First-principles data

r²SCAN run on Cd3Hg2S3Te2 (I-4m2) finished: ΔE_f = -0.5 eV atom⁻¹
PET-MAD-S 1.6 (machine-learned potential) run on LuAuTe2 (R-3m) finished: ΔE_f = -0.8 eV atom⁻¹
rSCAN run on Mg2CdHgSeTe3 (Pm) (remark: doubtful: it includes the strain energy of another functional's geometry) finished: ΔE_f = -0.8 eV atom⁻¹
rev-vdW-DF2 run on Hf2Ti2S5Se3 (Pm) finished: ΔE_f = -1.5 eV atom⁻¹
MACE-MPA-0 (machine-learned potential) run on Mg2ZnSnO4 (C2/m) finished: ΔE_f = -1.9 eV atom⁻¹
LDA run on C18H10F2N2 (P21/c) (remark: doubtful: it includes the strain energy of another functional's geometry) finished: ΔE_f = -0.2 eV atom⁻¹
LDA run on Hf2Ti2NbN5 (R-3m) (remark: doubtful: it includes the strain energy of another functional's geometry) finished: ΔE_f = -2.2 eV atom⁻¹
AM05 run on In5As3S3 (Pmm2) (remark: doubtful: it includes the strain energy of another functional's geometry) finished: ΔE_f = -0.3 eV atom⁻¹
r²SCAN run on Nb6MgPd3 (Amm2) finished: ΔE_f = -0.2 eV atom⁻¹
PBEsol run on In3GaBP5 (R3m) finished: ΔE_f = 0.0 eV atom⁻¹
r²SCAN run on La4SbP2Se (P2/m) finished: ΔE_f = -1.9 eV atom⁻¹
MACE-MPA-0 (machine-learned potential) run on NaBiZr2O6 (C2/m) finished: ΔE_f = -2.6 eV atom⁻¹
PBEsol run on Ni5Au2Sn (I4/mmm) finished: ΔE_f = -0.1 eV atom⁻¹
PBEsol run on Sc4Co3 (R-3m) finished: ΔE_f = -0.3 eV atom⁻¹
MACE-MPA-0 (machine-learned potential) run on Sr2ZrTaO6 (Fm-3m) finished: ΔE_f = -3.2 eV atom⁻¹
vdW-DF-cx run on Pd2Cu3Au3 (P2/m) (remark: doubtful: it includes the strain energy of another functional's geometry) finished: ΔE_f = 0.0 eV atom⁻¹
MACE-MPA-0+D3(BJ) (machine-learned potential) run on InGa3Tl4Se8 (P3m1) finished: ΔE_f = -0.3 eV atom⁻¹
PET-OMat-S (machine-learned potential) run on Ru2Al3 (I4/mmm) finished: ΔE_f = -0.7 eV atom⁻¹
LAK run on KLaRu2O6 (P4/mmm) (remark: doubtful: it includes the strain energy of another functional's geometry) finished: ΔE_f = -2.0 eV atom⁻¹
MS-B86bl run on CdSnGe2P3As (P1) (remark: doubtful: it includes the strain energy of another functional's geometry) finished: ΔE_f = 0.0 eV atom⁻¹
SOGGA run on Si5Ge6C (P3m1) finished: ΔE_f = 0.2 eV atom⁻¹
r²SCAN run on tetragonal double perovskite Sr2ZnWO6 finished: ΔE_f = -2.7 eV atom⁻¹
r²SCAN run on BaMoSe4 (I41/a) finished: ΔE_f = -1.0 eV atom⁻¹
r2SCAN+rVV10 run on NiPt5Zn4 (P4/mmm) finished: ΔE_f = -0.5 eV atom⁻¹